Computed values

| Formula | Space group | Case | Functional | Remark | Result |
|---|---|---|---|---|---|
| Ac2O3 | P-3m1 | -2% biaxial strain in the (0001) plane | r2SCAN meta-GGA | - | directionally averaged hole effective mass (harmonic mean) 1.175 m0; E(ε) − E(0) 10.50 meV atom⁻¹; average in-plane normal stress (+ tensile, − compressive) -4.581 GPa |
| Ba4NiAgO8 | Cmmm | -2% uniaxial strain along [100] | r2SCAN meta-GGA | - | average volume per atom 15 Å^3/atom |
| KBe2F5 | C2 | - | PET-OMAD-S+D3(BJ) (machine-learned potential) | - | average volume per atom 13 Å^3/atom |
| Na2TaNbO6 | Imm2 | - | DD-r2SCANH | - | theoretical lowest direct bandgap 4.204 eV |
| Ba4Pd | Pm-3m | on the lattice of Ba4Ni | MACE-MPA-0 (machine-learned potential) | - | bulk elastic modulus 18 GPa |
| Li10Zn4O9 | P4_2/nmc | +0.5% biaxial strain in the (001) plane | HSE06 hybrid DFT | - | theoretical lowest direct bandgap 4.117 eV; directionally averaged hole effective mass (harmonic mean) 1.951 m0; E(ε) − E(0) 0.291 meV atom⁻¹; average in-plane normal stress (+ tensile, − compressive) 0.985 GPa |
| TaCr2C | Cmmm | - | GGA-PBEsol | - | density of states within about 0.2 eV of the Fermi energy 0.922 states/eV per atom; average Fermi velocity 2.267 10⁵ m/s |
| SrIrPd | Imma | - | HSE06 hybrid DFT | - | bulk elastic modulus 116 GPa |
| InAlBP3 | Imm2 | - | r2SCAN meta-GGA | - | a-axis lattice constant 3.669 Å; unit-cell edge length b 3.698 Å; c-axis lattice parameter 16.64 Å; mass per unit volume 3.611 g/cc; average nearest-neighbor distance 2.246 Å |
| La2CoAg | P4/mmm | - | r2SCAN meta-GGA | - | formation enthalpy -0.1 eV per atom |
| Zr5Mn3 | P4/mmm | - | PET-OMat-S (machine-learned potential) | - | average volume per atom 18 Å^3/atom |
| Pb3Cd2Se2Te3 | Immm | - | r2SCAN meta-GGA | - | average volume per atom 30 Å^3/atom |
| La4PtSeS2 | Cmmm | - | GGA-PBEsol | - | density of states within about 0.4 eV of the Fermi energy 0.656 states/eV per atom; energy per atom referenced to the P2/m atomic arrangement -0.887 meV atom⁻¹ |
| Cd4Sn3S2Te5 | Cm | - | GGA-PBEsol | doubtful: the result may have an error that comes from the set-up or the analysis | mean bond length between the Cd site and its 6 nearest neighbours 3.135 Å |
| PtMn | P4/mmm | +1% biaxial strain in the (100) plane | AM05 | doubtful: the run may have ended in a false, metastable or unconverged electronic or spin state | density of states within about 0.4 eV of the Fermi energy 0.626 states/eV per atom |
| Sn3V3C4Ge2 | Pmm2 | - | r2SCAN meta-GGA | - | density of states within about 0.4 eV of the Fermi energy 0.619 states/eV per atom |
| MgLuCu2 | Fm-3m | - | HSE06 hybrid DFT | - | theoretical Eg 0.0 eV |
| LiYbAg2P2 | P-3m1 | - | r2SCAN meta-GGA | - | elastic stiffness constant C33 109.0 GPa; elastic stiffness constant C44 28.93 GPa; Poisson's ratio νH in the Hill approximation 0.316; vL (polycrystal) 4.043 km/s; transverse sound velocity vt of the polycrystalline aggregate 2.096 km/s; ΘD (elastic) 269.4 K |
| CaTiO3 | I4/m | - | r2SCAN meta-GGA | - | average electron effective mass 2.37 m0 |
| Nb2ZrSe4Te2 | P-3m1 | - | r2SCAN+D3(BJ) | - | formation enthalpy -1.0 eV per atom |
| FeSnPb | Ima2 | - | PET-OMat-S (machine-learned potential) | without LO-TO splitting | highest phonon wavenumber at q = 0 (without LO–TO splitting) 169 1/cm |
| SnGe14Si | P3m1 | - | GGA-PBEsol | - | formation enthalpy 0.0 eV per atom |
| SiGe | P3m1 | - | PET-OMat-S (machine-learned potential) | - | elastic stiffness constant C44 47.35 GPa; Poisson's ratio νH in the Hill approximation 0.206; empirical Vickers hardness estimate 8.020 GPa; vL (polycrystal) 6.138 km/s; transverse sound velocity vt of the polycrystalline aggregate 3.734 km/s; ΘD (elastic) 438.6 K |
| AuCu | Pm-3m | +2.4% biaxial strain in the (001) plane, other dimensions held | AM05 | - | density of states within about 0.2 eV of the Fermi energy 0.306 states/eV per atom; average Fermi velocity 10.79 10⁵ m/s; E(ε) − E(0) 15.76 meV atom⁻¹; average in-plane normal stress (+ tensile, − compressive) 6.839 GPa |